{"formula": "ScOBr on arsenene", "xc": "r2SCAN+rVV10 with HSE06 band edges", "electron barrier from the bottom layer into the top layer [eV]": 0.271}
{"formula": "MoSi2N4 on MoSeS", "xc": "r2SCAN+rVV10 with HSE06 band edges", "electron barrier from the bottom layer into the top layer [eV]": 0.765}
{"formula": "2D heterostructure MgI2/SiH", "xc": "r2SCAN+rVV10 with HSE06 band edges", "electron barrier from the bottom layer into the top layer [eV]": 0.156}
{"formula": "2D heterostructure ZnPS3/GaSe", "xc": "r2SCAN+rVV10 with HSE06 band edges", "electron barrier from the bottom layer into the top layer [eV]": 0.0667}
{"formula": "2D heterostructure Bi2Te2S/InSe", "xc": "r2SCAN+rVV10 with HSE06 band edges", "electron barrier from the bottom layer into the top layer [eV]": -0.873}
{"formula": "2D heterostructure MoTe2/MoTeSe", "xc": "r2SCAN+rVV10 with HSE06 band edges", "electron barrier from the bottom layer into the top layer [eV]": 0.391}
{"formula": "2D heterostructure MoTe2/MgAl2S4", "xc": "r2SCAN+rVV10 with HSE06 band edges", "electron barrier from the bottom layer into the top layer [eV]": -0.733}
{"formula": "2D heterostructure WS2/PtTe2", "xc": "r2SCAN+rVV10 with HSE06 band edges", "electron barrier from the bottom layer into the top layer [eV]": 0.138}
{"formula": "2D heterostructure Ca(OH)2/BiBrTe", "xc": "r2SCAN+rVV10 with HSE06 band edges", "electron barrier from the bottom layer into the top layer [eV]": 3.45}
{"formula": "2D heterostructure PdSe2/PtSe2", "xc": "r2SCAN+rVV10 with HSE06 band edges", "electron barrier from the bottom layer into the top layer [eV]": 0.371}
{"formula": "2D heterostructure In2Se3-tet/ZrS3", "xc": "r2SCAN+rVV10 with HSE06 band edges", "electron barrier from the bottom layer into the top layer [eV]": 0.607}
{"formula": "2D heterostructure MoS2/ZrNBr", "xc": "r2SCAN+rVV10 with HSE06 band edges", "electron barrier from the bottom layer into the top layer [eV]": 0.258}
{"formula": "2D heterostructure ZrS2/PtSe2", "xc": "r2SCAN+rVV10 with HSE06 band edges", "electron barrier from the bottom layer into the top layer [eV]": -0.821}
{"formula": "2D heterostructure HfNI/In2Se3-tet", "xc": "r2SCAN+rVV10 with HSE06 band edges", "electron barrier from the bottom layer into the top layer [eV]": 0.110}
{"formula": "2D heterostructure AlOCl/phosphorene", "xc": "r2SCAN+rVV10 with HSE06 band edges", "electron barrier from the bottom layer into the top layer [eV]": 2.43}
{"formula": "2D heterostructure BiOCl/ZrS3", "xc": "r2SCAN+rVV10 with HSE06 band edges", "electron barrier from the bottom layer into the top layer [eV]": -0.0679}
{"formula": "2D heterostructure HfSeS/Mo0.5W0.5S2", "xc": "r2SCAN+rVV10 with HSE06 band edges", "electron barrier from the bottom layer into the top layer [eV]": -0.700}
{"formula": "InSe on GaSe", "xc": "r2SCAN+rVV10 with HSE06 band edges", "electron barrier from the bottom layer into the top layer [eV]": -0.701}
{"formula": "SnSb2Te4 on GeS", "xc": "r2SCAN+rVV10 with HSE06 band edges", "electron barrier from the bottom layer into the top layer [eV]": -1.30}
{"formula": "2D heterostructure Mo0.5W0.5Te2/PtSSe", "xc": "r2SCAN+rVV10 with HSE06 band edges", "electron barrier from the bottom layer into the top layer [eV]": 0.241}
{"formula": "InOCl on MoSi2N4", "xc": "r2SCAN+rVV10 with HSE06 band edges", "electron barrier from the bottom layer into the top layer [eV]": -0.935}
{"formula": "Mo0.5W0.5S2 on MoSeS", "xc": "r2SCAN+rVV10 with HSE06 band edges", "electron barrier from the bottom layer into the top layer [eV]": 0.346}
{"formula": "2D heterostructure CF/MoSi2N4", "xc": "r2SCAN+rVV10 with HSE06 band edges", "electron barrier from the bottom layer into the top layer [eV]": -0.608}
{"formula": "2D heterostructure PtS2/PtTe2", "xc": "r2SCAN+rVV10 with HSE06 band edges", "electron barrier from the bottom layer into the top layer [eV]": -0.190}
{"formula": "2D heterostructure Mo0.25W0.75S2/HfS2", "xc": "r2SCAN+rVV10 with HSE06 band edges", "electron barrier from the bottom layer into the top layer [eV]": 0.933}
{"formula": "2D heterostructure AlOCl/GaGeTe", "xc": "r2SCAN+rVV10 with HSE06 band edges", "electron barrier from the bottom layer into the top layer [eV]": 2.32}
{"formula": "2D heterostructure MgPSe3/ZnPS3", "xc": "r2SCAN+rVV10 with HSE06 band edges", "electron barrier from the bottom layer into the top layer [eV]": -0.206}
{"formula": "2D heterostructure ZrSeS/MoTe2", "xc": "r2SCAN+rVV10 with HSE06 band edges", "electron barrier from the bottom layer into the top layer [eV]": -1.01}
{"formula": "2D heterostructure MoS2/GaSe", "xc": "r2SCAN+rVV10 with HSE06 band edges", "electron barrier from the bottom layer into the top layer [eV]": -0.788}
{"formula": "HfSeS on MoSe2", "xc": "r2SCAN+rVV10 with HSE06 band edges", "electron barrier from the bottom layer into the top layer [eV]": -0.886}
{"formula": "2D heterostructure BiOBr/WSi2N4", "xc": "r2SCAN+rVV10 with HSE06 band edges", "electron barrier from the bottom layer into the top layer [eV]": -1.93}
{"formula": "Sb2Te2Se on GeS", "xc": "r2SCAN+rVV10 with HSE06 band edges", "electron barrier from the bottom layer into the top layer [eV]": -1.33}